Calculated properties

At the RPBE//rev-vdW-DF2 level, H atom transfer from adsorbed CH3CH(CH3)O to the Al-terminated Al3Ti(110) surface, leaving CH3C(CH3)O* shows an activation barrier from the adsorbed reactant of 1.72 eV.
At the optB88-vdW//rev-vdW-DF2 level, chd adsorbed on Rh(211) (chd: 1,3-cyclohexadiene) (remark: the same calculation in rev-vdW-DF2 missed its lab check on binding energies) shows a harmonic free energy of adsorption at 10 Pa (200 °C) of -1.54 eV, a harmonic free energy of adsorption at 10 Pa (300 °C) of -1.26 eV and a harmonic free energy of adsorption at 10 Pa (400 °C) of -0.99 eV.
According to rev-vdW-DF2, (3-aminopropyl)triethoxysilane adsorbed on bare Co(0001) (molecular adsorption, coverage 0.68 nm⁻²) (remark: at best metastable, as a reacted form is lower in r2SCAN+rVV10) has a shortest bond from adsorbate N to surface Co of 2.12 Å.
According to LAK, Sr3Tl5 in Cmcm (r2SCAN structure, axes b < a < c) has a ballistic conductance per area (across the (111) plane) of 0.246 ×10¹⁵ S/m².
According to HSE06 ΔSCF on r2SCAN+rVV10 geometries, a C atom (bonded to H, 2 C and Ru; the higher in binding energy of 2 such; one of 4 alike) of gaseous bis(ethylcyclopentadienyl)ruthenium (Ru(EtCp)2) (free molecule) (remark: its lab check passed, but lacked some of these elements) has a core-level C 1s binding energy (from the vacuum level, calibrated to one measured line) of 289.95 eV and a core-level C 1s binding-energy shift (relative to C bonded to 4 H in gaseous CH4) of -0.89 eV.
At the r2SCAN+rVV10 level, HfCp2Cl2 adsorbed on amorphous SiO2 with 4.1 OH per nm² (molecular adsorption, coverage 0.69 nm⁻²) (remark: one small patch, and a learned potential made the glass; the surface is metastable, as it has a lower form) shows a net Bader charge on the adsorbate of 0.07 e and a vacuum level shift on adsorption of -0.11 eV.
At the DFT (PBEsol) level, monoclinic (P21/c) ZrO2 with La on 6.25% of the cation sites and Ta on 6.25% of the cation sites (clamped to the polar phase's (001) plane at +2% biaxial strain, in its own lowest orientation, one quasi-random Zr28La2Ta2O64 cell) (remark: not checked against measurements) shows a mean static permittivity (at fixed strain) of 22.2, a static permittivity normal to the film (at fixed strain, with its long axis in the film's plane and its twofold axis in the film's plane) of 25.5, a mean optical permittivity of 5.30, a lowest principal static permittivity (at fixed strain) of 18.3, a middle principal static permittivity (at fixed strain) of 22.5 and a highest principal static permittivity (at fixed strain) of 25.8.
At the r2SCAN-D4/SMD//B3LYP-D4 level, the aqueous cleavage of the Ge-O bond of GeH2(GeH3)-OH (a cluster model of germanium) by HF with H3O⁺ (3 further explicit waters, etchant at 1 mol/L, its parts already together, associative path) (remark: this method missed its lab check; the change with temperature is unreliable; rough, as its top isn't a saddle) shows a log10 of the Eyring rate per bond in s⁻¹ (80 °C, 1 mol/L of preassociated etchant) of 8.8.
At the rev-vdW-DF2 level, CN(ads) on the mixed Ni–Si termination of NiSi(010) (unit cell edges b < a < c) (remark: this method missed its lab check) shows a formation energy (against CH4(g), NH3(g) and H2(g)) of 2.06 eV.
At the r2SCAN+rVV10 level, the removal of one surface atom as TiCl4(g) on bare TiN(100) following chlorine adsorption, 8.4 × 10¹⁴ cm⁻² Cl added (surface unit cell of 0.71 nm²) (remark: not checked against measurements; an upper bound) shows a removal energy (at the easiest site found, with any ligands taken from the surface) of 3.43 eV.
At the rev-vdW-DF2 level, Ti(CH3CH(CH2)CH3)CpCl2 adsorbed on Al-terminated γ-TiAl(110) shows a shortest bond from adsorbate Ti to surface Ti of 2.68 Å, a shortest bond from adsorbate Ti to surface Al of 2.75 Å, a shortest bond from adsorbate C to surface Al of 2.18 Å, a shortest bond from adsorbate Cl to surface Al of 2.39 Å, a longest Ti-C bond length within the adsorbate of 2.65 Å and a Ti-H bond length within the adsorbate of 2.05 Å.
According to CCSD(T)//ωB97X-D3(BJ), the gas-phase dissociative ionization e⁻ + SiCpCl → SiCl + Cp⁺ + 2 e⁻ (remark: not checked against measurements) has a thermochemical threshold energy at 0 K of 11.55 eV.
According to transition-state theory on r2SCAN+rVV10, H2O adsorbed on a full inhibitor layer of acetylacetone (enol) (bound by Hacac + OH* → C5H7O2* + H2O; 2.0 per nm²) on amorphous TiO2 with 4.1 OH per nm² (1.46 nm² cell) (remark: this method missed its lab check on layers' densities and losses; one patch of a glass that a learned potential made) has a Arrhenius activation energy of molecular desorption (250 °C) of 0.59 eV, a log10 of the prefactor of molecular desorption in s⁻¹ (250 °C) of 15.8, a log10 of the rate constant of molecular desorption in s⁻¹ (150 °C) of 8.8, a log10 of the rate constant of molecular desorption in s⁻¹ (250 °C) of 10.2, a log10 of the rate constant of molecular desorption in s⁻¹ (350 °C) of 11.1 and a log10 of the rate constant of molecular desorption in s⁻¹ (450 °C) of 11.7.
At the r2SCAN+rVV10 level, one Pd atom on free-standing pristine monolayer GaS (remark: not checked against measurements) shows a barrier to pass through the sheet from its deepest site of 1.52 eV.
According to r2SCAN+rVV10, the etch step *Ga + *OH + HCl(g) → *Ga-Cl + H2O(g) (HCl turning OH into H2O) on slab of GaN(10-10) with one OH adsorbed at each top-layer Ga site and one H at each top-layer N site (0.99 nm² supercell) (remark: not checked against measurements) has a reaction energy (from the separated reactants to the separated products) of -0.58 eV, a reaction energy (from the separated reactants to the adsorbed products, before desorption) of -1.21 eV and a desorption energy of the gaseous product of 0.63 eV.
At the r2SCAN+rVV10 level, a free-standing (001) slab of tetragonal (P42/nmc) HfO2 with 6 cation layers (orientation given for a 3.6 × 3.6 × 5.2 Å bulk cell, excess oxygen bound as peroxide, 1 O per 25 Å² cell on each surface) (remark: not checked against measurements; only metastable; rough) shows an energy of a triplet state above the singlet of 3.8 eV.
At the HSE06 hybrid DFT level, F on O's site in amorphous InGaZnO4 (cooled at 270 K/ps) (at an O site originally bonded to Ga at 1.88 Å, In at 2.18 Å, Ga at 2.22 Å, In at 2.30 Å, Fermi level at the conduction band minimum, against ½F2 and ½O2) (remark: a learned potential made the glass; not checked against measurements; one site in one model; may include the glass's own relaxation) shows a formation energy (charge +1) of -0.49 eV.
According to harmonic transition-state theory on RPBE//rev-vdW-DF2, the reaction SiH3Cl* → SiH3* + Cl* on Mo(110) (remark: it probably has a faster way to split; the saddle is mainly another motion than the bond's breaking) has a log10 of the forward rate constant in s⁻¹ (200 °C) of 8.2, a log10 of the forward rate constant in s⁻¹ (300 °C) of 8.9, a log10 of the forward rate constant in s⁻¹ (400 °C) of 9.4, a log10 of the backward rate constant in s⁻¹ (300 °C, per site at unit coverages) of 2.6 and a log10 of the reaction probability per collision from the gas (300 °C) of 0.0.
According to a collision-limit estimate on ωB97M(2)//PBE0-D3(BJ), the gas-phase reaction SeHI → SeH + I (remark: not checked against measurements; spin-orbit coupling is treated only roughly) has a log10 of an upper bound on the high-pressure rate constant in s⁻¹ (200 °C) of -3.5, a log10 of an upper bound on the high-pressure rate constant in s⁻¹ (300 °C) of -0.2 and a log10 of an upper bound on the high-pressure rate constant in s⁻¹ (400 °C) of 2.0.
At the RPBE//rev-vdW-DF2 level, the reaction CH3CH* + O* → CH2CH* + OH* on the Ru(0001) surface (remark: not checked against measurements) shows a reaction energy (each species adsorbed separately) of 0.56 eV.
At the r2SCAN-D4//ωB97X-D3(BJ) level, the gas-phase dissociation AlCl(NH3) → AlCl + NH3 (remark: not checked against measurements) shows a bond dissociation energy at 0 K of 0.51 eV.
At the PBE0-D3(BJ)//ωB97X-D3(BJ) level, the gas-phase dissociative electron attachment e⁻ + Mo(NtBu)(OH)2 → Mo(NtBu)(OH) + OH⁻ (remark: not checked against measurements; a ground state's spin is unsure) shows a thermochemical threshold energy at 0 K of 2.40 eV.
According to RPBE, molybdenum solute at the Σ11[1-10](113) symmetrical tilt grain boundary in face-centered cubic iridium (solute concentration at the boundary of 1 atom/0.86 nm²) (remark: only its sign in r2SCAN was checked against measurements) has a Rice-Wang change in the work of separation per solute atom (negative if embrittling) (solute at its most stable site on either fracture surface) of 0.04 eV.
According to scalar-relativistic MP2, the isolated neutral Nb–Ru diatomic system (lowest electronic state found, unrestricted calculation) (remark: unlike r2SCAN's) has a net number of unpaired spins (0.45 Å apart) of 1 and a net number of unpaired spins (0.5 Å apart) of 1.
According to PBE0-D3(BJ)//ωB97X-D3(BJ), the dissociation of GaBrI into GaBr and I in the gas phase (remark: not checked against measurements) has a bond dissociation energy at 0 K of 1.09 eV.
According to HSE06 on r2SCAN geometries, an O atom (bonded to 1 In and 2 Zn; 3.85 Å from the defect) at an O vacancy (charge +2; the missing O was bonded to 2 In and 2 Zn; nearest metals In at 2.0 Å, Zn at 2.4 Å, In at 2.7 Å, Zn at 2.8 Å and In at 3.4 Å) in amorphous In-Ga-Zn oxide (In:Ga:Zn = 4:1:1) (remark: such values missed their lab check; a learned potential made the glass; includes a lasting rearrangement of the glass) has a quadrupole coupling C_Q of ¹⁷O of 4.76 MHz.
At the ωB97X-D3(BJ) level, gaseous SiHCl2OCH(CH3)2 shows a dipole moment of 1.74 D.
At the DLPNO-CCSD(T)/CBS//B3LYP-D4 plus ωB97M-V/SMD solvation level, the Ga-P hydrolysis step in acidic wet etching of GaP (modeled by the Ga(OH)2(H2O)-PH2 cluster) with aqueous H3O⁺ (hydrolytic pathway, 1 M etchant, 2 added explicit waters) (remark: this method missed its lab check; includes the metal's uptake of water; the metal may hold too few waters) shows a Gibbs energy of the reactant complex relative to the separated reactants (25 °C) of -23.8 kJ/mol, a Gibbs energy of the first transition state relative to the separated reactants (3 H transfers, 25 °C) of 47.0 kJ/mol and a Gibbs energy of the product complex relative to the separated reactants (25 °C) of -19.2 kJ/mol.
At the DFT-LDA level, t-phase Hf0.5Zr0.5O2 (P42/nmc) with 18.8% Lu (cation-site basis) and 4.69% compensating O vacancies (O-site basis) (zero pressure, one Hf13Zr13Lu6O61 SQS) (remark: not checked against measurements; nearer to cubic than to tetragonal) shows a mean optical permittivity of 5.18.
According to PBEsol on HSE06 geometries, a substitutional magnesium impurity at the tin site in rutile stannic oxide in P42/mnm, No. 136 (charge -1, spin 1/2, about Cs symmetry, nucleus: Sn with 6 O at 2.01 to 2.08 Å, 4.66 Å from the atom with the most spin) has a net spin on the atom (in its Voronoi cell) of -0.001 electrons.
At the PBE0-D3(BJ)//ωB97X-D3(BJ) level, the polar dissociation of an isolated SFBr molecule to SBr⁺ and F⁻ by electron impact (remark: not checked against measurements) shows a thermochemical threshold energy at 0 K of 9.44 eV.
At the ωB97M(2)//PBE0-D3(BJ) level, the gas-phase reaction IrHF2 → IrF + HF (remark: not checked against measurements; the saddle lies below the separated products) shows an activation enthalpy at 298 K (one step) of 154.5 kJ/mol.